r²SCAN predicts that KTlBr2 (space group R-3m) has a mean electron effective mass of 0.44 electron masses.
MN15-L predicts that trigonal Y₂Se₃ (space group P3̄m1) (+2.25% shear strain between [1-100] and [0001]) (remark: doubtful) has a mean electron effective mass of 0.40 electron masses.
r²SCAN gives monoclinic Ga₂In₂S₅Se (space group C2) a mean electron effective mass of 0.08 electron masses.
OFR2 gives monoclinic Te₂SbAsCl₂ (space group Cm) a mean electron effective mass of 0.25 electron masses.
SCAN gives trigonal Al₄In₂As₅Sb (space group P3m1) a mean electron effective mass of 0.07 electron masses.
HSE12 predicts that hexagonal PdNaCsSi₂ (space group P6̄m2) has a mean electron effective mass of 0.36 electron masses.
r2SCAN+D3(BJ) predicts that orthorhombic C₂HCl₅ (space group Pnma) has a mean electron effective mass of 1.79 electron masses.
rVV10 predicts that monoclinic C₄O₂Se₄ (space group P2₁/c) (+1.5% biaxial strain in the (010) plane, other dimensions held) has a mean electron effective mass of 1.88 electron masses.